Calculated properties

At the PBEsol+D3(BJ) level, AgLiHgSiTe₄ in I-4 shows a frequency of the lowest Γ-point optical mode (negative values denote imaginary frequencies) of 17.41 1/cm.
According to SevenNet-l3i5+D3(BJ) (machine-learned potential), NaAgTiF₆ in P312 has a frequency of the lowest Γ-point optical mode (negative values denote imaginary frequencies) of -34.61 1/cm.
At the r2SCAN meta-GGA level, Cd₂Zn₃Se₃Te₂ in R3m shows a frequency of the lowest Γ-point optical mode (negative values denote imaginary frequencies) of 25.17 1/cm.
According to DFT-LDA, CdPbO3 in R-3 has a frequency of the lowest Γ-point optical mode (negative values denote imaginary frequencies) of 91.85 1/cm.